Calculations on interstitial O near the a-Al2O3/a-InGa3Zn2O8 interface (depth of 0.2 Å in amorphous InGa3Zn2O8 from interface 1, 1 O neighbor(s) in charge state +2, 2 Ga and 2 Zn neighbor(s) in charge state -2) with HISS (remark: one site in one model; a metastable level in HSE06; the glass itself may hold the carrier; the defect moves or rebonds away from this site; its depth differs with its charge; the same calculation in HSE06 missed its lab check) yield a transition level above valence band of amorphous InGa3Zn2O8 (0/-1) of 2.84 eV.
With DFT (PBEsol), we obtain for a H_P center in zinc-blende BP (defect charge -1, 1 unpaired spin, with off-site relaxation of H) (remark: from a small supercell, whose images affect the defect strongly) an on-site force constant of H (softest direction) of 2.3 eV/Å², an on-site force constant of H (intermediate direction) of 2.6 eV/Å² and an on-site force constant of H (stiffest direction) of 23.2 eV/Å².
With PBEsol ΔSCF on r2SCAN+rVV10 geometries, we obtain for an N atom (bonded to 2 H and C, and to Si of the surface; donating an H bond to N) of intact adsorbed aniline on amorphous Si3N4 terminated with 4.3 F and 4.3 NH per nm² (adsorbed at an areal density of 0.86/nm²) (remark: not checked against measurements; one small patch, and a learned potential made the glass; the surface is metastable, as it has a lower form) a core-level N 1s binding-energy shift (relative to N bonded to 2 H and C in gaseous aniline) of 0.23 eV.
With r2SCAN+rVV10, we obtain for the ligand transfer F* + SiCl(CH3)3 → Cl* + SiF(CH3)3, which hands Cl to a top Hf atom (originally bonded to 5 F and 3 O) on fluorinated monoclinic HfO2(-111) surface at a F coverage of 18.3 nm⁻² (surface area of 1.31 nm² per cell) (remark: the starting site has a lower form; the surface is metastable, as it has a lower form) a Bader charge of the reacting Hf atom at the transition state of 2.79 e, a Bader charge of the reacting F atom at the transition state of -0.82 e, a Bader charge of the reacting Si atom at the transition state of 2.91 e and a Bader charge of the reacting Cl atom at the transition state of -0.64 e.
With r2SCAN+rVV10, we obtain for N2H4 adsorbate on a clean GaAs(110) substrate (non-dissociative adsorption, θ = 0.74 nm⁻²) a net Bader charge on the adsorbate of 0.08 e and a vacuum level shift on adsorption of -0.44 eV.
With RPBE on r2SCAN geometries, we obtain for a Ta_Ni center in Ni3Si in Pm-3m, #221 (remark: not checked against measurements) a solution energy (against bulk Ta and bulk Ni) of 0.88 eV.
With DFT (r2SCAN), we obtain for an In atom (neighbours O at 2.06, 2.11, 2.20, 2.28 and 2.60 Å; nearest metal In at 3.23 Å; 2.1 Å from the defect) at an O vacancy holding one H (charge 0; as H on metal; the missing O was bonded to 2 In and 2 Zn; nearest metals Zn at 2.0 Å, In at 2.1 Å, In at 2.1 Å, Zn at 3.2 Å and Zn at 3.5 Å) in amorphous In-Ga-Zn oxide (In:Ga:Zn = 5:1:3) (remark: not checked against measurements; a learned potential made the glass; it may ionize in a larger cell; this method's Ga and In couplings were 30 to 70% too small in two measured radicals; the isotropic part lacks core polarization; this form is never the stable one in HSE06) an isotropic ¹¹⁵In hyperfine coupling of 1158 MHz, a principal ¹¹⁵In hyperfine value (smallest in size) of 1127 MHz, a principal ¹¹⁵In hyperfine value (middle in size) of 1131 MHz and a principal ¹¹⁵In hyperfine value (largest in size) of 1216 MHz.
With LC-ωPBE-D3(BJ)/SMD//B3LYP-D4, we obtain for Sn–O bond cleavage in Sn(OH)-OSnOH (a cluster model of SnO) by H2O2 in aqueous solution with the reagent's O–O bond left intact (3 further explicit waters, etchant at 1 mol/L, a second alternative to the lowest path found, a path on which the metal first binds the new group) (remark: this method missed its lab check; the metal has fewer neighbors than in many solids, so may react far more easily than its film; the metal may hold too few waters; ωB97M-V's barriers on metals are below measured ones; forms with a further bridge, which can be much lower, were left out) a Gibbs energy barrier at 25 °C (largest rise from the reactants or any minimum reached first) of 47.4 kJ/mol.
Calculations on one Ir atom on free-standing monolayer 1T-TiS2 with one S vacancy in the upper face with r2SCAN+rVV10 (remark: this method missed its lab check) yield an energy relative to an adatom on the pristine sheet (at the transition state for passing through) of 1.05 eV.
Calculations on a vacancy of Si next to interstitial H in alpha-quartz SiO2 in P3221 (net spin 0 μB at charge -1 and 1 μB at charge -2) with DFT (r2SCAN) (remark: a lower electronic state was found; one charge is never the lowest (negative U); one vibration describes it poorly; such barriers missed their lab check, and real ones can be far lower) yield a classical capture barrier from the configuration-coordinate curves (electron capture at charge -1) of 0.11 eV.
With DD-r2SCAN, we obtain for the V_Al–Si_Al pair in rhombohedral perovskite AlLaO3 (lowest-energy structure taken separately for each charge) (remark: rough, as the host's stress is far from linear; not checked against measurements) a relaxation volume (charge -2, Fermi level at the valence band top) of 3.6 Å³, a relaxation volume (charge -2, Fermi level at the conduction band bottom) of 6.2 Å³, a slope of the formation energy with tensile biaxial strain in the (001) plane (charge -2, Fermi level at the valence band top) of -64 meV/%, a slope of the formation energy with tensile strain under uniaxial stress along [100] (charge -2, Fermi level at the valence band top, minimum over orientations) of -22 meV/% and a slope of the formation energy with tensile strain under uniaxial stress along [100] (charge -2, Fermi level at the valence band top, maximum over orientations) of -2 meV/%.
With r2SCAN+rVV10, we obtain for GaN(10-10) with one OH on each top Ga and one H on each top N, after 4.1 OH per nm² are replaced by Br (surface area of 0.99 nm² per cell) a shift of the vacuum level from the unmodified surface (against the potential deep in the slab) of 0.80 eV.
Calculations on one Nb atom on free-standing monolayer 1T-PtS2 with two S vacancies, one in each face and as close as they can be (where it lands) with r2SCAN+rVV10 (remark: this method missed its lab check) yield a distance from the sheet's mid-plane of 1.29 Å.
With G0W0@ωB97X-D3(BJ)//ωB97X-D3(BJ), we obtain for gaseous Ru(acac)2(CO) (name: bis(acetylacetonato)(carbonyl)ruthenium) (remark: not checked against measurements) a binding energy of occupied level 7 (counted from the highest, with levels of like energy grouped) of 10.7 eV, a binding energy of occupied level 8 (counted from the highest, with levels of like energy grouped) of 11.5 eV, a binding energy of occupied level 9 (counted from the highest, with levels of like energy grouped) of 12.3 eV, a binding energy of occupied level 10 (counted from the highest, with levels of like energy grouped) of 12.7 eV, a binding energy of occupied level 11 (counted from the highest, with levels of like energy grouped) of 13.1 eV and a binding energy of occupied level 12 (counted from the highest, with levels of like energy grouped) of 13.5 eV.
With DFT (r2SCAN), we obtain for diffusion of the interstitial N along the coincidence interface of C54 TiSi2(001) with Ta-terminated WC-type TaN(0001) (7:19 surface cell match, 4.2° rotation, TaN strained by -1.2% and -1.8%, a < b < c setting) (remark: this method missed its lab check; an idealized interface; the host has moments that may be an artifact; not relaxed in its magnetic state) a migration barrier (along [110]) of 2.32 eV, a migration barrier (in the plane, perpendicular to [110]) of 2.32 eV, a migration barrier in the easiest direction minus the bulk's of 1.39 eV and a migration barrier in the easiest direction minus the bulk's, plus the segregation energy of -0.90 eV.
With DFT (r2SCAN), we obtain for Pd migration by the vacancy mechanism in MoP in P-6m2 (on P's site, paired with a vacancy of P) a Bader charge of Pd (in the lowest state) of -0.65 e, a magnetic moment of Pd (in the lowest state) of 0 μB, a relaxation volume (in the lowest state) of 0.0 Å³, a shortest Pd-Mo distance (in the lowest state) of 2.55 Å and a shortest Pd-P distance (in the lowest state) of 3.07 Å.
Calculations on an O atom (bonded to 1 In and 2 Ga at 1.82 to 2.10 Å) in amorphous In-Ga-Zn oxide (In:Ga:Zn = 2:3:1) (defect-free, quenched sample 7) with LAK on r2SCAN geometries (remark: such values missed their lab check; a learned potential made the glass) yield a quadrupole coupling C_Q of ¹⁷O of 4.82 MHz.
Calculations on a regular Al atom (as a self-trapping site) near the interface of amorphous Al2O3 on amorphous InGaZn4O7 (3.7 Å into the amorphous Al2O3 from interface 2, at a site bonded to 4 O, Fermi level at the VBM of amorphous InGaZn4O7) with HISS (remark: one site in one model; not checked against measurements) yield a formation energy from the neutral site as built (charge 0) of 0.00 eV.
Calculations on the gas-phase protolysis Ga(CH3)3 + CH3SH → Ga(CH3S)(CH3)2 + CH4 with PW6B95-D3(BJ)//ωB97X-D3(BJ) yield a reaction enthalpy at 298 K of -113.8 kJ/mol.
Calculations on a Ga atom (bonded to 4 O at 1.78 to 1.92 Å) in amorphous In-Ga-Zn-O (In:Ga:Zn = 2:1:3) (defect-free quenched configuration #7) with LAK on r2SCAN geometries (remark: such values missed their lab check; a learned potential made the glass) yield a quadrupole coupling C_Q of ⁷¹Ga of 18.6 MHz.
With DFT (r2SCAN), we obtain for vacancy-assisted Pd migration in Ti2CN in I41/amd, #141 (ordered alloy, substitutional on the Ti site, paired with a Ti vacancy) (remark: this method missed its lab check) an activation energy of diffusion at a fixed vacancy concentration of 3.46 eV.
With r2SCAN+rVV10, we obtain for polar orthorhombic (Pca21) ZrO2 with uncompensated vacancies on 1.56% of the O sites ((001) film at -2% biaxial strain, Zr32O63 cell, lowest unconstrained path found for polarization reversal in 32 formula units) a volume per cation site (at the transition state) of 32.97 Å³ and a calculated band gap (at the transition state) of 1.95 eV.
With r2SCAN+rVV10 on rescaled PBEsol geometries, we obtain for the solute element Zn at the (100)-oriented free surface of Cu in Fm-3m, #225 (surface: vicinal (9 -1 1) (no reconstruction), step-edge direction: [011], terrace width: 11.4 Å, coverage: 1 Zn per 7.6 Å of step, reference: Zn substituted for top-layer Cu at mid-terrace) (remark: not checked against measurements) a site energy (in place of a step-edge Cu atom) of -0.02 eV, a site energy (in place of a top-layer Cu atom at the step's foot) of 0.12 eV, a site energy (attached to the step as an adatom, with the extra Cu atom at the bulk's energy) of 0.16 eV and a site energy (as an adatom on the terrace, with the extra Cu atom at the bulk's energy) of 0.60 eV.
Calculations on the aqueous cleavage of the Ge-Si bond of GeH2(SiH3)-SiH3 (a cluster model of SiGe) by F⁻ (1 further explicit water, etchant at 1 mol/L, direct path with no adduct) with ωB97M-V/C-PCM//B3LYP-D4 (remark: this method missed its lab check; the change with temperature is unreliable; with so few waters the barrier may be far off; ωB97M-V's barriers for Ge and SiGe are far above those from measured etch rates) yield a log10 of the Eyring rate per bond in s⁻¹ (80 °C, 1 mol/L of etchant) of -7.3.
Calculations on an O atom (neighbours Zn at 1.99 Å (which has 4 O), In at 2.09 Å (6 O), In at 2.11 Å (4 O), In at 2.22 Å (6 O); 3.51 Å from the defect) at an O vacancy (charge 0; the missing O was bonded to 3 In; nearest metals In at 1.7 Å, In at 2.1 Å, In at 3.4 Å, In at 3.6 Å and In at 3.8 Å) in amorphous indium zinc oxide with an atomic In:Zn ratio of 2:1 with DFT (r2SCAN) (remark: not checked against measurements; a learned potential made the glass; it may ionize in a larger cell; with the core hole its sign may differ) yield an initial-state O 1s binding-energy shift (relative to its element's mean in the defect-free film) of -0.25 eV and an initial-state O 1s binding-energy shift (relative to the same atom without the defect) of -0.32 eV.
With r2SCAN+rVV10, we obtain for the reaction WF4* → WF3* + F* (further dissociation; following WF6 → WF5* + F* and then WF5* → WF4* + F*; the grafted W is bonded to five Co of the surface) on clean (0001) surface of Co (A = 0.84 nm² per surface cell) (remark: not checked against measurements; a higher saddle may lie on the way) an activation barrier of 1.55 eV and a reverse barrier of 0.22 eV.
With CCSD(T)//ωB97X-D3(BJ), we obtain for the gas-phase reaction WO(NH2)2F2 + NH3 → WO(NH2)3F + HF (remark: the same calculation in ωB97M-V missed its lab check on transition metals' reaction enthalpies) a reaction enthalpy at 298 K of 36.3 kJ/mol.
With DFT-LDA, we obtain for polar orthorhombic (Pca21) ZrO2 with Ce on 12.5% of the cation sites (clamped to the polar phase's (001) plane at +2% biaxial strain, in its own lowest orientation, one quasi-random Zr28Ce4O64 cell) (remark: not checked against measurements) a shortest edge of the pseudocubic cell of 4.998 Å, a middle edge of the pseudocubic cell of 5.169 Å and a longest edge of the pseudocubic cell of 5.348 Å.
With RPBE//rev-vdW-DF2, we obtain for HCOOH* → HCOO* + H* on Mo(321) precovered with 6.3 Br/nm² (in-plane cell area 1.11 nm²) (remark: not checked against measurements) a reaction energy (each species adsorbed separately) of -1.24 eV.
With RPBE, we obtain for the V_Zr–C_i pair in AlZr3 in Pm-3m, #221 (remark: not checked against measurements; probably only metastable against splitting into two defects) a formation energy relative to that of C's most stable site (extreme Zr-rich limit, where a native defect costs no energy) of 2.56 eV, a formation energy relative to that of C's most stable site (extreme Al-rich limit, where a native defect costs no energy) of 2.17 eV and a formation energy relative to that of C's most stable site (chemical potentials midway between their two extremes) of 2.37 eV.
With r2SCAN+rVV10, we obtain for Ti-doped rocksalt Zn0.67Mg0.33O with Ti on 4.17% of cation sites and charge-compensating cation vacancies on 4.17% (stress-free, Zn28Mg16Ti2O48 SQS supercell, one configuration) (remark: not checked against measurements) a lattice constant a of 4.234 Å.
Calculations on the etch step (*Si)2(*SiBr)SiBr + Cl2(g) → (*Si)2SiBrCl + *SiBrCl (Cl2 breaking the Si-Si dimer bond) on Si(100)-(2×1), with one Br on each dimer atom (1.18 nm² cell) with RPBE//r2SCAN+rVV10 (remark: not checked against measurements) yield an adsorption energy before reaction (negative if bound) of 0.11 eV and a reaction energy (from the separated reactants to the product) of 0.66 eV.